DFT results

the first transition state in the aqueous oxidation of the Si-Si bond of Si(OH)3-Si(SiH3)2GeH3 (a cluster model of SiGe) by HO2⁻ (3 further explicit waters, etchant at 1 mol/L, multistep oxidation; at this point: Si-O forms) was studied in ωB97M-V/SMD//B3LYP-D4, where its Si-Si WBO (bond to leaving group) equals 0.85, its IAO-derived charge of the silicon center equals 1.55 e, its charge of the departing Si atom in the intrinsic atomic orbital basis equals -0.19 e and its Wiberg bond order (WBO) of the forming silicon–oxygen bond equals 0.21.
The reaction H2O(g) + H* → OH* + H2(g) (exchange with a surface group; the molecule's H atom bonds to the surface group's H atom, and the rest of the molecule stays on the surface) at a surface In atom on H-covered (0001) surface of InN (fractional H surface coverage 0.75, slab supercell with 1.30 nm² surface area per side) was studied in rev-vdW-DF2//r²SCAN+rVV10 (remark: not checked against measurements), where its forward reaction barrier from the adsorbed state equals 0.62 eV, its apparent barrier referenced to separated reactants equals -0.34 eV and its activation energy of the reverse reaction starting from the adsorbed products equals 0.25 eV.
Within r²SCAN ΔSCF on r²SCAN+rVV10 geometries, a surface Si atom (bonded to 3 Si, and to O of the adsorbate; 1.6 Å below the adsorbate-free surface's top heavy atom) beside reacted Ti(OMe)4 (turned into C4H13O5Ti (with OH from the slab, on Si)) on Si(100)(2×1) with 0.5 ML OH and 0.5 ML H paired on each dimer, with OH confined to one side of the row (adsorbate coverage of 0.85 per nm²) (remark: its lab check passed, but had no case like this; the surface is metastable, as it has a lower form; other products may be lower) is found to have an E_B(Si 2p3/2) (adsorbate-free surface E_vac = 0, calibrated to one experimental line) of 104.66 eV, a Si 2p3/2 chemical shift referenced to the substrate's own Si 2p3/2 line of 1.09 eV, a Si 2p3/2 CLS in the initial-state approximation, relative to the substrate peak of 0.79 eV and a ΔBE_final(Si 2p3/2) vs. substrate peak of 0.30 eV.
Within HSE06 hybrid DFT, Au substituting for Ti in TiZrPb2O6 (R3m) (each chemical potential set to the energy per atom of the pure element) (remark: a hybrid suits this metal reservoir poorly; not checked against measurements) is found to have a formation energy ΔE_f with the Fermi level at the center of the bandgap of 10.04 eV, a stable charge state q at midgap E_F of -3 e, a formation energy E_f of the defect with charge +1 for a Fermi level at the top of the valence band of 10.39 eV, a formation energy E_f of the defect with charge -1 for a Fermi level at the top of the valence band of 13.00 eV and a formation energy E_f of the defect with charge -3 for a Fermi level at the top of the valence band of 15.92 eV.
Within r²SCAN molecular dynamics, the recoil ejection of HfCl from the surface of hydroxylated monoclinic HfO2(001), with 7.6 bridging OH per nm², then modified (OH replaced by Cl: 0.9 per nm²) (kick along the outward normal to the group HfCl as a whole with ligands that it shared with its neighbours, which has 5 Hf-O and 1 Cl-Hf bonds to the surface and whose Hf lies 1.80 Å below the highest atom, 1.06 nm² cell at 0 K, one trajectory after a recoil of 18.21 eV) (remark: may be off, as the trajectory didn't conserve energy well) is found to have an outgoing polar angle θ_out of HfClO(OH) at the point of escape of 3 degrees, a lateral kinetic energy of HfClO(OH) as it clears the surface of 0.01 eV, a ro-vibrational KE of HfClO(OH) upon detachment from the surface of 1.25 eV, an E_kin of the slab at the instant the ejected HfClO(OH) clears the surface of 3.85 eV and a largest displacement of any substrate atom when the HfClO(OH) fragment breaks free of the surface of 2.51 angstrom.
Within r2SCAN meta-GGA, W substituting for Ni at the Σ3 (112)[1-10] symmetric tilt grain boundary in NiAl with the CsCl structure (one impurity atom per 0.80 nm²) (remark: not checked against measurements) is found to have a surface binding energy of the solute with respect to a substitutional site in bulk NiAl, solute left in place on cleavage, negative for binding of 0.27 eV.
Within RPBE on r²SCAN geometries, Ge on Ti's site in amorphous Ru50Ti50 (mean over sites) (remark: the same calculation in r2SCAN missed its lab check; a learned potential made the glass; only 1 site gave a value; sites were chosen for an easy hop of the host's atom) is found to have a vacancy-assisted diffusion activation energy measured from the Ti self-diffusion value (difference of migration barriers, less the binding to the vacancy) of -0.31 eV.
the surface reaction CH3F_ads → CH3_ads + F_ads on C54-type TiSi2(131) terminated by both Si and Ti atoms (axis convention a < b < c) was studied in optB88-vdW//rev-vdW-DF2 (remark: the same calculation in rev-vdW-DF2 missed its lab check; a structure isn't fully relaxed), where its E_TS − E_IS, with the adsorbed reactant as initial state equals 0.44 eV and its apparent activation barrier, referenced to the gas-phase reactant equals -0.41 eV.
Within r²SCAN with HSE06 band edges, Sb substituting for P in AlGa3P4 (P-43m) (ordered alloy, under the most favorable growth conditions for the defect, Δμ_Sb = 0 eV and Δμ_P = -0.58 eV relative to the elemental phases) (remark: not checked against measurements) is found to have a formation energy E_f of the defect with charge 0 for a Fermi level at the top of the valence band of 0.64 eV and a formation energy ΔE_f with the Fermi level at the center of the bandgap of 0.64 eV.
An O atom (bonded to 2 In and 2 Zn; to 2 In and 1 Zn without the defect; 3.45 Å from the defect) at interstitial H (charge -1; as a hydroxyl; nearest metals Zn at 2.5 Å, Zn at 2.5 Å, Zn at 2.5 Å, Zn at 2.6 Å and Zn at 3.1 Å) in amorphous In-Zn oxide (In:Zn = 1:5) was studied in LAK on r²SCAN geometries (remark: such values missed their lab check; a learned potential made the glass; it may ionize in a larger cell; metals trap two of the electrons, and in HSE06 such forms are almost never as stable as charge +1), where its ¹⁷O NMR quadrupolar coupling parameter C_Q equals 2.86 MHz.
A defect pair of La substituting for Hf and N substituting for O in ZrHfO4 (Pc) (polar orthorhombic phase, Hf and Zr in alternate (001) planes, charge 0, on the O site with 2 Hf at 2.12 to 2.24 Å and 2 Zr at 2.15 to 2.26 Å, atom: O with 2 Zr at 2.12 to 2.25 Å, 1 Hf at 2.16 Å and 1 La at 2.44 Å, 2.4 Å from the defect) was studied in r²SCAN ΔSCF (remark: such values missed their lab check), where its O 1s XPS chemical shift vs. the equivalent site in the defect-free crystal equals -0.37 eV, its O 1s XPS chemical shift vs. the mean of all oxygen sites in the defect-free crystal equals -0.15 eV, its initial-state contribution to the O 1s core-level shift relative to the same site in the perfect crystal equals -0.30 eV and its final-state term of the O 1s CLS (referenced to the equivalent site in the defect-free bulk) equals -0.07 eV.
A Zn atom (bonded to 5 O; 2.66 Å from the defect) at an O vacancy (charge 0; the missing O was bonded to 2 In and 2 Zn; nearest metals In at 1.4 Å, Zn at 1.7 Å, In at 2.6 Å, Zn at 2.7 Å and Zn at 3.0 Å) in a-InZnO (In:Zn = 1:1) was studied in LAK on r²SCAN geometries (remark: such values missed their lab check; a learned potential made the glass; it may ionize in a larger cell; the sign means little, as η is near 1), where its ⁶⁷Zn quadrupole coupling C_Q (eQV_zz/h) equals -15.5 MHz.